Computed values

According to r2SCAN+D3(BJ), LiMgH₃ [R3c, rhombohedral] has an energy of formation of -0.36 eV per atom.